r2SCAN predicts that the (10-10) surface of Ti2TaC2N (P-3m1) (8.0 Å film) has a calculated bandgap energy of 0.00 eV.
HISS predicts that MgPt2Ni (P4/mmm, tetragonal) has a largest atomic spin magnetic moment of 1.430 μ_B.
PBEsol+DMFT gives Ti3MoAl2 (10-10) (P-3m1, trigonal) (3.9 Å thin film) a largest screened d-shell local moment in the paramagnetic phase of 0.365 μ_B, a maximum instantaneous local moment of a d shell of 1.758 μ_B and a mass enhancement factor of 1.252.
rev-vdW-DF2 predicts that L12 CrNi3 (Pm-3m, cubic) has a density of electronic states g(E) within roughly 0.4 eV on either side of the Fermi level of 1.211 states/eV per atom, a spin polarization near the Fermi level of 65.22 % and a largest atomic spin magnetic moment of 2.031 μ_B.
rMS-RPBEl predicts that a neutral oxygen vacancy (VO) (site 5 of 5) in Mg2AsPO7 (Cm, monoclinic) (55-atom simulation cell) has a calculated largest energy gap near the Fermi level of 4.142 eV and a calculated gap between the highest occupied and lowest unoccupied levels of 4.142 eV.
HSEsol predicts that Ba2Sc2CuAgSe6 (Pm) (remark: doubtful: it includes the strain energy of another functional's geometry) has a BaScCuSe3–BaScAgSe3 mixing energy (P21/m endmembers as reference) of 7.931 meV per atom.
EAM (force field) gives MoCo2Pt (I-4m2, tetragonal) an average volume per atom of 13.2 Å³ per atom.
PBEsol gives RuRh2Pt (100) (I-4m2, tetragonal) (3.8 Å thin film) a density of electronic states g(E) within roughly 0.2 eV on either side of the Fermi level of 1.921 states/eV per atom.
r2SCAN+rVV10+SOC gives a sulfur atom occupying a selenium lattice site (SSe) (site 2 of 3) in HgZn5Se3Te3 (P3m1, trigonal) (1 out of 12) (remark: doubtful: it includes the strain energy of another functional's geometry) a substitution energy E_sub of -0.17 eV.
HSE06+D3 gives a 2D form of ordered Zr0.75Ti0.25S2 (R-3m, rhombohedral) (1 monolayer) a calculated direct band gap of 1.524 eV.
r2SCAN predicts that AgBSe2 (110) (I-42d, tetragonal) (6.0 Å thin film) has a valence band maximum below the vacuum level of 5.69 eV.
HISS predicts that a neutral cesium vacancy (VCs) in elpasolite Cs2NaYCl6 (30-atom simulation cell) (remark: doubtful) has a M_tot per cell of 1 μ_B.
PBEsol predicts that TlFeSe2 (100) (C2/m, monoclinic) (15.4 Å thin film) (remark: not the ground state; doubtful) has a surface energy γ of 0.23 J m⁻².
PBEsol predicts that Sn substituting for Ni in Ti2Ni (Fd-3m) (1 in 8) has a density of electronic states g(E) within roughly 0.4 eV on either side of the Fermi level of 1.356 states/eV per atom.
rev-vdW-DF2 gives V2IrRh5 (Amm2, orthorhombic) (remark: doubtful: it includes the strain energy of another functional's geometry) a formation energy per atom of -0.42 eV per atom.
HISS predicts that YAu4 (110) (C2/m, monoclinic) (10.6 Å thin film) has a WF of 4.69 eV.
HSE06 predicts that a neutral Rh vacancy in Zr5Rh2Pt (Fmmm) (32-atom cell, from the pure elements) (remark: doubtful: it includes the strain energy of another functional's geometry) has a defect formation enthalpy ΔHf of 2.41 eV.
r2SCAN gives TiPdNiAl (F-43m, cubic) an average volume per atom of 13.8 Å³ per atom.
r2SCAN0 predicts that a neutral calcium-on-lanthanum antisite defect (CaLa) (site 1 of 2) in CaLa2Se4 (P2/m, monoclinic) (28-atom simulation cell) (remark: doubtful) has a M_tot per cell of 0.000 μ_B and a largest atomic spin magnetic moment of 0.000 μ_B.
PBEsol predicts that Cr3C2 (0001) (R-3c, rhombohedral) (4.5 Å thin film) has a surface energy γ of 3.31 J m⁻².
LDA gives Co2Ni7 (11-20) (P-31m, trigonal) (6.4 Å thin film) a total magnetic moment per atom of 0.90 Bohr magnetons per atom.
r2SCAN predicts that a strontium atom occupying a potassium lattice site (SrK) in KTiF2Cl2 (P4/mmm, tetragonal) (1 out of 4) has a density of electronic states g(E) within roughly 0.4 eV on either side of the Fermi level of 0.251 states/eV per atom, a spin polarization near the Fermi level of 99.86 %, a M_tot per cell of 5 μ_B and a largest atomic spin magnetic moment of 0.944 μ_B.
r2SCAN gives TaW2MoSi8 (C2/m, monoclinic) a cell length a of 9.110 Å, a b-axis lattice constant of 9.116 Å and a lattice parameter c of 4.554 Å.
PBEsol gives Ti2Ta2Zn (100) (Fmmm, orthorhombic) (3.5 Å thin film) a surface energy γ of 2.24 J m⁻².